Within DFT (r2SCAN), interstitial He in HfTa2P [Cmcm] is found to have a M_tot(host cell + one He atom) − M_tot(host cell) of 0.00 Bohr magnetons.

He in an interstitial position (He_i) in 2H-YCuO2 was studied in DFT (r2SCAN), where its M_tot(host cell + one He atom) − M_tot(host cell) equals 0.00 Bohr magnetons.

He in an interstitial position (He_i) in Ti2Pt3AuAl14 [Amm2] was studied in DFT (r2SCAN), where its M_tot(host cell + one He atom) − M_tot(host cell) equals 0.00 Bohr magnetons.

He in an interstitial position (He_i) in Hf6Ge11 [P1] was studied in DFT (r2SCAN), where its M_tot(host cell + one He atom) − M_tot(host cell) equals 0.00 Bohr magnetons.

Within DFT (r2SCAN), interstitial He in Ba2InSbO6 [Fm-3m] is found to have a M_tot(host cell + one He atom) − M_tot(host cell) of 0.00 Bohr magnetons.

Within DFT (r2SCAN), He in an interstitial position (He_i) in Ti2(CN2)N2 [Immm] is found to have a M_tot(host cell + one He atom) − M_tot(host cell) of 0.00 Bohr magnetons.

Interstitial He in Na3VO4 [Pnma] was studied in DFT (r2SCAN), where its M_tot(host cell + one He atom) − M_tot(host cell) equals 0.00 Bohr magnetons.

He in an interstitial position (He_i) in NaPd2PtGeSi [Imm2] was studied in DFT (r2SCAN), where its M_tot(host cell + one He atom) − M_tot(host cell) equals 0.00 Bohr magnetons.

He in an interstitial position (He_i) in orthorhombic calcium hafnate was studied in DFT (r2SCAN), where its M_tot(host cell + one He atom) − M_tot(host cell) equals 0.00 Bohr magnetons.

Within DFT (r2SCAN), He in an interstitial position (He_i) in Ba2Zr7O16 [P63/m] is found to have a M_tot(host cell + one He atom) − M_tot(host cell) of 0.00 Bohr magnetons.

Within DFT (r2SCAN), He in an interstitial position (He_i) in Ir4Cu2Ga9 [P31m] is found to have a M_tot(host cell + one He atom) − M_tot(host cell) of 0.00 Bohr magnetons.